First-principles data

## rhombohedral BaCa [#166], Y_Ca, on 1 of 16 sublattice sites
PET-OMat-S (machine-learned potential) results
energy of substitution: 0.69 eV

## Ga4P3As [Cmc21], Si substituting for As, 1 in 4
MACE-MPA-0+D3(BJ) (machine-learned potential) results
energy of substitution: 1.15 eV

## tetragonal SrPdGe₃ [#107], Au_Pd, on 1 of 5 sublattice sites
PBEsol results
energy of substitution: 0.72 eV

## InSb₂S₄F, Ge_Sb (5-fold site) in a sheet, on 1 of 8 sublattice sites
r²SCAN+D3(BJ)-ATM results
energy of substitution: 0.62 eV

## blue gold (AuIn₂), Sr_In, on 1 of 16 sublattice sites
r2SCAN results
energy of substitution: -0.54 eV

## tetragonal silver gallium telluride [#122], Co_Ga, on 1 of 8 sublattice sites
r2SCAN results
remark: doubtful: it includes the strain energy of another functional's geometry
energy of substitution: 1.42 eV

## monoclinic GeS₂O₈ [#12], N_O (site 2 of 3), on 1 of 24 sublattice sites
rVV10 results
energy of substitution: 4.95 eV

## hexagonal Ti₄InN₂S [#187], Cd_In, on 1 of 4 sublattice sites
vdW-DF3-opt1 results
remark: doubtful: it includes the strain energy of another functional's geometry
energy of substitution: 0.21 eV